monoclinic Mg₂CdCl₆ (magnesium cadmium chloride) (C2/m, monoclinic) | r2SCAN+D3(BJ) | theoretical smallest direct gap: 4.985 eV